Task: estimate the r2SCAN result for Zr₃MoN₅ (No. 63).
Answer: cell volume per atom 11.8 Å^3/atom

Q: What does r2SCAN+U give for Cu2CoScO5 (P21)?
A: The cell volume per atom is 10.7 Å^3/atom.

Q: What does r2SCAN+U give for ZrTi₂O₅ (No. 14)?
A: The cell volume per atom is 11.2 Å^3/atom.

Q: What does r2SCAN+rVV10 give for CdSnAs (No. 166)?
A: The cell volume per atom is 28.9 Å^3/atom.